CsZnF₄ (cesium zinc fluoride) (space group #123); r2SCAN; largest atomic moment: 0.29 μB; magnetisation: 0.00 T; size of the spin polarisation at Fermi level: 0.00 %; lead of parallel spins over the best other order: -12 meV per magnetic atom
Lu₂₄Cu₇WO₄₈ (lutetium copper tungsten oxide) (space group #1); r2SCAN+U; largest atomic moment: 0.66 μB; magnetisation: 0.01 T; lead of parallel spins over the best other order: 4 meV per magnetic atom